Computed values

Calculations on Zr4HfSiN2 (No. 187) with r2SCAN+rVV10 yield a density of states within about 0.2 eV of the Fermi level of 0.554 states/eV per atom.
Calculations on NpN (Fm-3m) with GGA-PBEsol yield a density of states within about 0.2 eV of the Fermi level of 1.974 states/eV per atom, a mean Fermi velocity of 1.687 10⁵ m/s, a spin polarisation near the Fermi level of 70.28 %, a shear modulus (Hill average) of 87.85 GPa, a Young's modulus (Hill average) of 230.1 GPa and an elastic constant C11 of 396.1 GPa.
With rev-vdW-DF2, we obtain for trigonal GST-225 (shear strain of +3% between the [1-100] and [0001] directions) (remark: doubtful: the k-mesh, or the interpolation on it, may be too coarse) a density of states within about 0.2 eV of the Fermi level of 0.117 states/eV per atom.
Calculations on indium(III) arsenide (No. 194) with HSE yield a density of states within about 0.2 eV of the Fermi level of 0.290 states/eV per atom and a mean Fermi velocity of 8.864 10⁵ m/s.
With HSE, we obtain for Zr2VGe6 (C222) a density of states within about 0.2 eV of the Fermi level of 0.287 states/eV per atom.
Calculations on AlNi (No. 12) (-1.5% equibiaxial strain in (001)) with LDA yield a density of states within about 0.2 eV of the Fermi level of 0.380 states/eV per atom.
Calculations on Ni3P2 (No. 115) (under uniaxial strain of +1% in the [100] direction) with HSE yield a density of states within about 0.2 eV of the Fermi level of 0.415 states/eV per atom, an energy relative to the unstrained cell of -0.307 meV/atom and a uniaxial stress, positive in tension of -0.303 GPa.
With HSE, we obtain for Hf2NbSb (No. 40) a density of states within about 0.2 eV of the Fermi level of 0.798 states/eV per atom.
With GGA-PBEsol, we obtain for TlPrS2 (R-3m) (on the lattice of KPrS2) (remark: doubtful: the run may have ended in a false, metastable or unconverged electronic or spin state) a density of states within about 0.2 eV of the Fermi level of 2.041 states/eV per atom and a mean Fermi velocity of 0.466 10⁵ m/s.
With BLYP, we obtain for MgZrZn (No. 129) a density of states within about 0.2 eV of the Fermi level of 0.625 states/eV per atom.
Calculations on HNiS2 (Pmn21) with LDA yield a density of states within about 0.2 eV of the Fermi level of 0.264 states/eV per atom.
Calculations on YCo2Al2 (No. 139) with r²SCAN yield a density of states within about 0.2 eV of the Fermi level of 0.801 states/eV per atom, a shear modulus (Hill average) of 39.43 GPa, a Young's modulus (Hill average) of 107.1 GPa, an elastic constant C11 of 169.6 GPa, an elastic constant C12 of 90.28 GPa and an elastic constant C13 of 109.0 GPa.
With r²SCAN, we obtain for Y4Zn3Ga (R-3m) (+2.4% uniaxial strain along [1-100]) a density of states within about 0.2 eV of the Fermi level of 0.765 states/eV per atom, an energy relative to the unstrained cell of 3.957 meV/atom and a uniaxial stress, positive in tension of 2.396 GPa.
Calculations on LaTiNi2Ge2 (P-3m1) (+3% biaxial strain in the (0001) plane) with AM05 yield a density of states within about 0.2 eV of the Fermi level of 0.722 states/eV per atom.
Calculations on nickel disilicide (No. 225) with r²SCAN yield a density of states within about 0.2 eV of the Fermi level of 0.274 states/eV per atom, a mean Fermi velocity of 6.757 10⁵ m/s, a shear modulus (Hill average) of 58.97 GPa, a Young's modulus (Hill average) of 157.9 GPa, an elastic constant C11 of 206.1 GPa and an elastic constant C12 of 141.8 GPa.
Calculations on ordered In0.75Al0.25P (No. 166) (under uniaxial strain of -1.5% in the [0001] direction) with LDA yield a density of states within about 0.2 eV of the Fermi level of 0.483 states/eV per atom.